DFT results

With PET-OMAD-S+D3(BJ) (machine-learned potential), we obtain for a Cd-for-In substitution (site 1 of 2) in Sc4In3N7 (space group C2/m) (sublattice concentration 1/6) a substitutional energy of 1.34 eV.

Calculations on Bi substituting for Te in SnPb3TeSe3 (space group Cm) (1 in 4) with PBE (remark: doubtful) yield a substitutional energy of 1.13 eV.

Calculations on an Al-for-Sn substitution (site 1 of 3) in ordered Sn0.75Ge0.25O2 (space group Pmmm) (sublattice concentration 1/6) with PET-MAD-S 1.6 (machine-learned potential) yield a substitutional energy of -1.25 eV.

Calculations on a Zn-for-Ga substitution (site 2 of 2) in Sc3InGa2N6 (space group Cm) (sublattice concentration 1/4) with LDA (remark: doubtful: it includes the strain energy of another functional's geometry) yield a substitutional energy of 1.78 eV.

With r2SCAN, we obtain for a N-for-C substitution (site 6 of 6) in MoSi5C6 (space group Cm) (sublattice concentration 1/18) a substitutional energy of -2.02 eV.

With PBE, we obtain for Hf substituting for Sc in ScTaO4 (space group Pnc2) (1 in 4) (remark: doubtful: it includes the strain energy of another functional's geometry) a substitutional energy of 1.24 eV.

With PBE, we obtain for a Bi-for-S substitution (site 2 of 2) in Mo2S2SeTe (space group P3m1) (sublattice concentration 1/8) (remark: doubtful: it includes the strain energy of another functional's geometry) a substitutional energy of 2.03 eV.

Calculations on a Lu-for-Th substitution in ThPt2 (space group Fd-3m) (sublattice concentration 1/8) with r2SCAN yield a substitutional energy of -0.56 eV.

Calculations on a Ga-for-In substitution in Y3InN4 (space group I4/mmm) (sublattice concentration 1/4) with PET-OMat-S (machine-learned potential) yield a substitutional energy of 0.14 eV.

Calculations on Hg substituting for Ga in InGaSe2 (space group P63mc) (under -1.5% of biaxial strain in the (0001) plane, 1 in 8) with SevenNet-l3i5+D3(BJ) (machine-learned potential) yield a substitutional energy of 1.11 eV.

With PBE, we obtain for a Hg-for-Al substitution in In2AlAs3 (space group Cm) (sublattice concentration 1/5) (remark: doubtful: it includes the strain energy of another functional's geometry) a substitutional energy of 1.73 eV.

With r2SCAN, we obtain for an As-for-S substitution (site 3 of 4) in Zn3Al2S6 (space group R3) (sublattice concentration 1/18) a substitutional energy of 2.51 eV.

Calculations on a Sb-for-Te substitution in ordered WSe1.5Te0.5 (space group P3m1) (sublattice concentration 1/4) with PET-OMat-S+D3(BJ) (machine-learned potential) yield a substitutional energy of 0.72 eV.

Calculations on an Al-for-Sn substitution (site 2 of 2) in Cu2Cd3Sn3O8 (space group C2) (sublattice concentration 1/6) with PBE+D3(BJ) (remark: doubtful: it includes the strain energy of another functional's geometry) yield a substitutional energy of -2.54 eV.

Calculations on In substituting for Mg in spinel MgRh2O4 (space group Fd-3m) (1 in 8) with r2SCAN (remark: doubtful) yield a substitutional energy of 3.60 eV.

Calculations on a Si-for-Ga substitution (site 4 of 4) in Ga4Te2SeS (space group P3m1) (sublattice concentration 1/16) with LDA (remark: doubtful: it includes the strain energy of another functional's geometry) yield a substitutional energy of 1.28 eV.

With PBE, we obtain for a N-for-O substitution (next to 2 Ta) in Ba2ScTaO6 (space group Amm2) (sublattice concentration 1/18) a substitutional energy of 4.78 eV.

Calculations on a Ta-for-W substitution (next to 5 S and 1 Se) in W3S5Se (space group Cm) (sublattice concentration 1/9) with PBE+D3(BJ) yield a substitutional energy of -0.77 eV.

Calculations on an In-for-Si substitution in ordered Ge0.75Si0.25 (space group P-4m2) (sublattice concentration 1/8) with PBE (remark: doubtful) yield a substitutional energy of 0.50 eV.

Calculations on a K-for-Ba substitution in Ba3P (space group P-31m) (sublattice concentration 1/18) with MACE-MPA-0 (machine-learned potential) yield a substitutional energy of 0.46 eV.

Calculations on As substituting for Bi (3-fold site) in beta-BiI (space group C2/m) (1 in 12) with PBEsol+D3(BJ) (remark: doubtful: it includes the strain energy of another functional's geometry) yield a substitutional energy of 0.11 eV.

With SevenNet-l3i5+D3(BJ) (machine-learned potential), we obtain for an As-for-S substitution in In3GaSe3S (space group P3m1) (sublattice concentration 1/4) a substitutional energy of 1.68 eV.

Calculations on Si substituting for Ga in zinc-blende GaSb (space group F-43m) (1 in 16) with PET-OMat-S (machine-learned potential) yield a substitutional energy of 0.98 eV.

Calculations on a N-for-Si substitution (next to 3 Ge and 1 Si) in ordered Si0.625Ge0.375 (space group P-43m) (sublattice concentration 1/20) with PET-OMAD-S (machine-learned potential) yield a substitutional energy of 1.31 eV.